{"formula": "Cs3LaI6", "sg": "P42/m", "case": "Y substituting for La, 1 in 4", "xc": "SevenNet-0 (machine-learned potential)", "substitution energy [eV]": 0.45}
{"formula": "Hf4NiGe4", "sg": "C2/m", "case": "V substituting for Hf (14-fold site), 1 in 12", "xc": "r2SCAN", "substitution energy [eV]": 1.54}
{"formula": "AgCsTeS₃", "sg": "P2₁/c", "case": "phosphorus incorporated on the sulfur sublattice (site 3 of 3), 1/12 substitution", "xc": "r2SCAN", "substitution energy [eV]": 1.82}
{"formula": "CrB-type YSi", "sg": "Cmcm", "case": "lanthanum incorporated on the yttrium sublattice, 1/16 substitution", "xc": "r2SCAN", "substitution energy [eV]": 0.53}
{"formula": "Ba2AuGa3Al4", "sg": "P-4m2", "case": "Sr substituting for Ba, 1 in 8", "xc": "r2SCAN+rVV10+SOC", "remark": "doubtful: it includes the strain energy of another functional's geometry", "substitution energy [eV]": 0.02}
{"formula": "AgCuAl2S4", "sg": "I-42m", "case": "Ge substituting for Al, 1 in 8", "xc": "r2SCAN+rVV10", "substitution energy [eV]": 3.08}
{"formula": "Sc₅Ge₃", "sg": "P6₃/mcm", "case": "gold incorporated on the scandium sublattice (8-fold site), 1/20 substitution", "xc": "r2SCAN", "substitution energy [eV]": 1.61}
{"formula": "TiZrTe₄", "sg": "P2/m", "case": "copper incorporated on the titanium sublattice, 1/4 substitution", "xc": "PET-OMAD-S (machine-learned potential)", "remark": "doubtful: it includes the strain energy of another functional's geometry", "substitution energy [eV]": 3.01}